[RPBE//rev-vdW-DF2] reaction SiCH₃* + H* → CH₄* + Si* on Ni(111): activation barrier from the separately adsorbed reactants = 2.23 eV
[RPBE//rev-vdW-DF2] the reaction Si3H8* → SiH3SiHSiH3* + H* on Si-terminated tetragonal MoSi2(112) precovered with 16.9 Si per nm², 1.24 nm² cell (remark: the layer has a lower arrangement that the search missed; the surface itself rearranges; counts from the reactant's rearranged layer): energy of the transition state relative to the gas-phase reactant = 0.96 eV
[PBE0-D3(BJ)//ωB97X-D3(BJ)] the gas-phase dissociative electron attachment e⁻ + FeI(CO)2 → Fe(CO)2 + I⁻ (remark: not checked against measurements): thermochemical threshold energy at 0 K = 0.12 eV
[RPBE//rev-vdW-DF2] the reaction CuCl* + SiH3* → Cu* + SiH3Cl* on Cu(111) (remark: the saddle is only one stage's, and another may be higher; DFT didn't follow the whole path): activation barrier from the separately adsorbed reactants = 0.55 eV
[B3LYP-D4/C-PCM] the sixth transition state in the aqueous cleavage of the Si-N bond of Si(OSiH3)(NH2)2-NHSiH3 (a cluster model of silicon oxynitride) by acid hydrolysis with H3O⁺, 3 further explicit waters, etchant at 1 mol/L, associative path; at this point: Si-N breaks: Si-N distance (bond to the leaving group) = 2.601 Å, magnitude of the imaginary frequency = 105 cm-1
[r2SCAN + T-matrix and Boltzmann transport] indium gallium zinc oxide (R3m), yttrium substitutional on indium, ordered model, neutral, 1e20 defects/cm³ (remark: this method missed its lab check; the real, disordered material conducts heat much less well): lattice thermal conductivity at 300 K (perpendicular to c) = 26.5 W/(m K), lattice thermal conductivity at 300 K (along c) = 19.4 W/(m K)
[rev-vdW-DF2] an adlayer of BH on Mo(321), 1.11 nm² cell: mean formation energy per adsorbate (0.9 per nm², against BH3(g) and H2(g)) = -2.09 eV, mean formation energy per adsorbate (2.7 per nm², against BH3(g) and H2(g)) = -2.09 eV, mean formation energy per adsorbate (5.4 per nm², against BH3(g) and H2(g)) = -2.07 eV, mean formation energy per adsorbate (8.1 per nm², against BH3(g) and H2(g)) = -1.99 eV, mean formation energy per adsorbate (10.8 per nm², against BH3(g) and H2(g)) = -1.96 eV, mean formation energy per adsorbate (13.5 per nm², against BH3(g) and H2(g)) = -1.92 eV
[r2SCAN with HSE06 band edges + a hydrogenic model with r2SCAN's band mass] cuprite copper(I) oxide, barium substitutional on copper (remark: spin-orbit coupling matters here, and is left out; this method missed its lab check): transition level above valence band (+1/0) = 1.88 eV, transition level below conduction band (+1/0) = 0.15 eV
[PBE0-D3(BJ)//ωB97X-D3(BJ)] product complex of the gas-phase reaction Al(CH3CH(CH3)O)(CH3)2 + SiH(OSiH3)3 → AlH(CH3CH(CH3)O)(CH3) + Si(CH3)(OSiH3)3, singlet; second reactant: a molecular model of a hydride; surface modeled: silica (remark: not checked against measurements): enthalpy at 298 K relative to the separated reactants = -113.7 kJ/mol
[r²SCAN] amorphous indium gallium zinc oxide with an atomic ratio of In:Ga:Zn = 5:1:3, In atom (bonded to 5 O at 2.07 to 2.21 Å), defect-free, quenched sample 4 (remark: such values missed their lab check, which had only other elements; a learned potential made the glass): quadrupole coupling C_Q of ¹¹⁵In = 163 MHz, field-gradient asymmetry η = 0.51
[PBEsol] single rhodium adatom on rhodium (111) with copper on a quarter of the top-layer lattice sites (remark: not checked against measurements; the added element's arrangement is assumed): hopping diffusion barrier in the easiest direction = 0.350 eV
[scalar-relativistic MP2] free pair of neutral boron and yttrium atoms, lowest electronic state found, head-on collision, by centre-of-mass energy (remark: not checked against measurements): distance of closest approach (at 1 eV) = 1.609 Å, distance of closest approach (at 3 eV) = 1.487 Å, distance of closest approach (at 10 eV) = 1.269 Å, distance of closest approach (at 30 eV) = 1.046 Å, distance of closest approach (at 100 eV) = 0.803 Å, distance of closest approach (at 300 eV) = 0.576 Å
[r2SCAN+rVV10] ZnO (wurtzite), Li content 25% and In content 25% of cation sites, stress-free, one quasi-random Zn24Li12In12O48 cell, single domain: clamped-ion piezoelectric constant e33 = -0.37 C/m², internal-strain part of the piezoelectric constant e33 = 2.32 C/m², clamped-ion elastic constant C33 = 262 GPa
[r2SCAN+rVV10] HfCp(NMe2)3 adsorbed on a free monolayer of WSe2, coverage 0.66 per nm², intact: deformation energy of the surface = 0.00 eV, deformation energy of the adsorbate = 0.05 eV, interaction energy of the deformed adsorbate and surface = -0.79 eV, nonlocal dispersion term of the adsorption energy = -0.64 eV
[ωB97M-V/C-PCM//B3LYP-D4] B–O scission by HF(aq) + H₃O⁺(aq) in borosilicate glass modeled as the B(OH)F–OSi(OH)₃ cluster, 3 further explicit waters, etchant at 1 mol/L, its parts already together, associative path (remark: this method missed its lab check; the change with temperature is unreliable; rough, as its top isn't a saddle): log10 of the Eyring rate per bond in s⁻¹ (80 °C, 1 mol/L of preassociated etchant) = 5.7
[r2SCAN+rVV10] RuO₄ adsorbed on Ru(0001) bearing a monolayer H overlayer in fcc hollows, coverage 0.99 per nm², intact (remark: at best metastable, as a reacted form is lower in r2SCAN+rVV10): net Bader charge on the adsorbate = -0.73 e, work function change on adsorption = 0.83 eV